First-principles data

Ni5Y [P6/mmm], Sr replacing Y, 1 in 6 by PBE -> substitution energy 1.89 eV
GeSi7 [R3m], Ga replacing Si (site 1 of 7), 1 in 28 by LDA (remark: doubtful: it includes the strain energy of another functional's geometry) -> substitution energy 0.46 eV
marcasite-type As2Ni, Co replacing Ni, 1 in 8 by PET-OMat-S (machine-learned potential) -> substitution energy -0.05 eV
Si2Sr [P4_132], Ge replacing Si, 1 in 16 by PET-MAD-S 1.6 (machine-learned potential) -> substitution energy -0.09 eV
CoPtSi2 [Pmc2_1], Cu replacing Co, 1 in 8 by r²SCAN (remark: doubtful: it includes the strain energy of another functional's geometry) -> substitution energy 1.25 eV
SiTa2 [I4/mcm], As replacing Si, 1 in 8 by SevenNet-0 (machine-learned potential) -> substitution energy 0.55 eV
In3P2As [I-4m2], S substituting for As, 1 in 5 by SevenNet-0 (machine-learned potential) -> substitution energy -0.55 eV
zinc-blende CdS [F-43m], In replacing Cd, 1 in 16 by PBEsol+D3 (remark: doubtful: it includes the strain energy of another functional's geometry) -> substitution energy 0.72 eV
YSc3AlN5 [Cm], Mn substituting for Sc (site 3 of 3), 1 in 9 by PBEsol (remark: doubtful) -> substitution energy 3.64 eV
Al2InN3 [P3m1], Ga replacing Al (site 1 of 4), 1 in 12 by PBEsol -> substitution energy 1.72 eV
altaite (PbTe), Ag replacing Pb, 1 in 16 by PBEsol (remark: doubtful: it includes the strain energy of another functional's geometry) -> substitution energy 1.34 eV
Bi2Sb2Se3Te3 [R3m], Br replacing Te (site 2 of 3), 1 in 12 by PET-OMat-S+D3(BJ) (machine-learned potential) -> substitution energy -0.38 eV
Sr2PdO3 [Immm], N substituting for O (next to 1 Pd), 1 in 15 by PBEsol -> substitution energy 4.38 eV
monoclinic HfO2, Cu replacing Hf, 1 in 8 by SevenNet-0 (machine-learned potential) -> substitution energy 11.69 eV
GeSnO4 [Cmmm], V substituting for Ge, 1 in 4 by r²SCAN+D3(BJ)-ATM -> substitution energy -2.52 eV
S2Se3Te3Ti4 [P3m1], As replacing Te (site 3 of 3), 1 in 9 by LDA (remark: doubtful: it includes the strain energy of another functional's geometry) -> substitution energy 1.01 eV
BaBi2Mg2 [P-3m1], Sb replacing Bi, 1 in 12 by r²SCAN -> substitution energy -0.39 eV
GeSi5N8 [I-4], Al substituting for Si (site 1 of 2), 1 in 10 by PBE -> substitution energy 0.95 eV
KO3Pd2 [R-3m], Ba replacing K, 1 in 8 by MACE-MPA-0 (machine-learned potential) -> substitution energy -1.84 eV
S3SeW2 [P3m1], I replacing S (site 3 of 3), 1 in 12 by LDA (remark: doubtful: it includes the strain energy of another functional's geometry) -> substitution energy 2.30 eV
rhombohedral BiFeO3 [R3c], Ge substituting for Bi, 1 in 6 by PBE -> substitution energy 0.59 eV
AsGaInP [P3m1], Zn replacing In (next to 3 As and 1 P), 1 in 8 by PBEsol -> substitution energy -0.05 eV
MoSSe3W [P3m1], Br replacing Se (site 3 of 3), 1 in 12 by MACE-MPA-0+D3(BJ) (machine-learned potential) -> substitution energy 0.46 eV
SSe5Zn6 [P1], As replacing Se (site 2 of 5), 1 in 10 by PBEsol -> substitution energy 1.97 eV